- AlCu2Ni(11-20) slab (space group R-3m), 7.8 Å thick: GGA-PBEsol mean distance to the closest neighbouring atom 2.429 Å, geometric slab thickness excluding atomic radii 7.141 Å, shortest interatomic distance 2.312 Å
- PtSnTe4 (space group P2/m), In substituting for Sn (In_Sn), 1 out of 4: PBE+D3(BJ) unit-cell edge length a 5.354 Å, lattice constant b 4.143 Å, cell length c 7.281 Å, average bond length at the dopant site (6 nearest neighbors) 2.966 Å, atomic volume change ΔΩ/Ω_0 -0.295 %
- Pt5S7Se3 (space group P3m1): GGA-PBE (remark: doubtful: it includes the strain energy of another functional's geometry) E_form -0.39 eV per atom
- FeV (space group R-3m): rSCAN (remark: doubtful) total magnetic moment per atom 0.40 μB per atom; vs expt.: FeV (CuZn type, Pm-3m): saturation moment per atom 0.49 μB (0 K, ordered state)